compound  symmetry  case  method  remark  magnetization M [μB per atom]  measured
Ni3Pt4Cu  P4/mmm  +3% uniaxial strain along [001]  LDA  -  0.3  -
Zr2FeGaC  P4/mmm  -  HSE06  not the ground state  0.5  -
Eu2AgAuAs2  P-6m2  -  MS-PBEl  -  2.3  -
tetragonal USn₃  P4/mmm, #123  -  PBEsol+SOC  -  0.0  -
tetragonal Sc₄Fe₂O  I4/mmm, #139  -  OFR2  -  0.3  -
monoclinic ZrTaFe₇  Cm, #8  -  SCAN+rVV10  -  1.6  -
CrN  I4/mmm  +2% biaxial strain in the (110) plane  r2SCAN+rVV10  -  0.0  -
tetragonal Fe₇Co₅MnNi  P4mm, #99  -  PBEsol  doubtful  2.1  -
monoclinic CuF₃  C2/m, #12  [010], [001] shear strain component = +1.5%  LDA  doubtful: a missing or small moment may come from starting with too little spin, or none  0.0  -
tetragonal Hf₄MnCu  P4/mmm, #123  -  PBEsol  -  0.1  -
triclinic Mn₂Pt₃Pd₃  P1, #1  -  MS-PBEl  -  0.0  -
CuZnS2O8  C2/m  +2.25% biaxial strain in the (001) plane  HISS  -  0.1  -
orthorhombic Mn₂Fe₃Sn₃  Pmmm, #47  at the lattice parameters of Mn₂Fe₃Ga₃  r²SCAN  -  1.5  -
tetragonal BaVCoP₂  I-4m2, #119  -  r²SCAN  -  0.5  -
L12 FePd₃  -  ferromagnetically ordered  HSE06  -  1.2  FePd3 (Cu3Au type, Pm-3m): saturation moment per atom = 1.09 μB (0 K, ordered state)
FeCoAl  I4mm  on the lattice of FeCoGa  PBEsol  -  1.1  -